MgHgSe2 (space group Pna21), (100) surface, 7.4 Å film | HSE | mean distance to the nearest neighbour: 2.531 Å | distance between the film's outermost nuclei: 5.535 Å | shortest distance between two atoms: 2.481 Å
double perovskite MgLa2GeO6, Pb substitutional on La, 1 out of 6 | optB86b-vdW+U | net spin moment of the cell: 0.971 μB | largest spin moment on one atom: 0.176 μB
Au5Ag2Al (space group Pbam), (100) surface, 5.6 Å film | HSE | calculated band gap: 0.0 eV
CuFeCo4Se8 (space group I-4m2), neutral Fe-on-Co antisite, 28-atom cell | r²SCAN (remark: not the ground state) | density of states within about 0.4 eV of the Fermi level: 0.373 states/eV per atom | spin polarisation near the Fermi level: -11.43 % | net spin moment of the cell: 9.531 μB | largest spin moment on one atom: 3.179 μB
ZrNbFe2Co2 (space group Imm2, no. 44) | BLYP (remark: doubtful) | net magnetic moment: 0.5 μB per atom
Hf2CuGa (space group Fm-3m, no. 225) | r²SCAN | calculated band gap: 0.0 eV
1T-NbSe2, Zr substitutional on Nb, dopant: Zr, 25% | DFT-LDA | density of states within about 0.4 eV of the Fermi level: 0.561 states/eV per atom
Sn3GeS4Se4 (space group P2/m, no. 10), Cl substitutional on S (next to 3 Sn), 1 out of 8 | HSE06+D3(BJ) | calculated widest gap near the Fermi level: 0.966 eV | calculated gap between filled and empty levels: 0.000 eV
TaMo7 (space group R-3m, no. 166) | EAM (force field) | elastic constant C44: 121.2 GPa | Poisson's ratio (Hill average): 0.304 | longitudinal speed of sound in a polycrystal: 6.096 km/s | transverse speed of sound in a polycrystal: 3.235 km/s | elastic Debye temperature: 428.4 K
Ga3AlN2P2 (space group Amm2, no. 38), B substitutional on Al, 1 out of 4 | r²SCAN | calculated gap between filled and empty levels: 0.000 eV
RuIrCu2Al8 (space group P422, no. 89), neutral Cu vacancy (next to 8 Al and 2 Ir), 48-atom supercell | DFT-LDA | density of states within about 0.4 eV of the Fermi level: 0.438 states/eV per atom
ZrCrB (space group P4/nmm, no. 129), neutral B self-interstitial, 24-atom supercell | HSE | density of states within about 0.4 eV of the Fermi level: 0.331 states/eV per atom
SnTe5(100) (space group P2/m, no. 10), d_slab = 16.4 Å | HSE | calculated band gap: 0.0 eV
Cd2ZnSeTe2 (space group Cmc21) | WC | hole mass (harmonic mean over directions): 0.173 m_e
TiHf2NbO8 (space group Pmm2, no. 25) | v2-sregTM | density of states within about 0.4 eV of the Fermi level: 0.156 states/eV per atom
BaPtTeO6(11-20) (space group P312, no. 149), d_slab = 10.5 Å | r²SCAN+rVV10 (remark: doubtful: the cells may differ in a second way, such as a distortion that only some of them made, so their differences needn't come from the stated change) | calculated band gap: 1.1 eV
Li5PS4Cl2 (space group Amm2, no. 38), Bi substitutional on S (4-fold site), dopant: Bi, 25% | GGA-PBEsol | lattice constant a: 7.178 Å | lattice constant b: 10.59 Å | lattice constant c: 6.514 Å | mean distance from the doped site to its nearest neighbour: 2.571 Å | change in volume per atom: 12.73 %
Ir2RhGa4 (space group I4/mmm), Co substituting for Rh, 1 in 4 | GGA-PBEsol | substitution energy: 0.8 eV
Sn3Bi6Sb2As (space group C2/m, no. 12) | MACE-MPA-0 (machine-learned potential) | bulk modulus: 45 GPa
Se2O (space group C2) | rev-vdW-DF2 | median energy of the optical transitions: 3.233 eV
BaSrCu2Si2(11-20) (space group P-3m1, no. 164), d_slab = 4.1 Å | DFT-LDA | density of states within about 0.2 eV of the Fermi level: 0.907 states/eV per atom
15R-ZnS, Br substitutional on S (site 1 of 5), 1 out of 15 | r²SCAN+D3(BJ) | substitution energy: 2.6 eV
PdSn(10-10) (space group P6_3/mmc, no. 194), d_slab = 7.1 Å | N12 | density of states within about 0.2 eV of the Fermi level: 0.477 states/eV per atom
Cd2HgSe2Te(11-20) (space group P3m1, no. 156), d_slab = 8.8 Å | HSE | calculated band gap: 1.8 eV
TaPt(001) (space group Pmma, no. 51), d_slab = 14.9 Å | rev-vdW-DF2 | density of states within about 0.2 eV of the Fermi level: 0.839 states/eV per atom
W5Mo (space group P4/mmm), V substituting for W (site 3 of 3), 1 in 20 | BLYP (remark: doubtful: it includes the strain energy of another functional's geometry) | substitution energy: -0.4 eV
BaSrGa2Al2 (space group P4mm), neutral H interstitial, 24-atom cell, from the pure elements | r²SCAN | formation energy: -0.5 eV
BaTi4O6 (space group P4/mmm, no. 123), Bi substitutional on Ti (4-fold site), 1 out of 12 | GGA-PBEsol | density of states within about 0.4 eV of the Fermi level: 0.430 states/eV per atom
ZnAlAsS (space group R3m) | DFT-LDA | mean electron effective mass: 0.15 electron masses
HfSnS3Se (space group P-1, no. 2), As substitutional on S (site 1 of 3), 1 out of 12 | HSE06+D3(BJ) (remark: doubtful: it includes the strain energy of another functional's geometry) | substitution energy: 2.4 eV
Rh2NiAl(110) (space group Fm-3m, no. 225), d_slab = 6.2 Å | PBEsol+DMFT | largest lasting moment of a d shell in the paramagnet: 0.674 μB | largest instantaneous moment of a d shell: 1.179 μB | mass enhancement of the quasiparticles: 1.826
Hf2NbS3Te3 (space group P3m1, no. 156), Ta substitutional on Nb, 1 out of 4 | OFR2 (remark: doubtful: it includes the strain energy of another functional's geometry) | substitution energy: 0.2 eV